alpha-MoO3, ultrathin sheet, 2 layers by optB88-vdW -> energy of cleavage 0.5 J m-2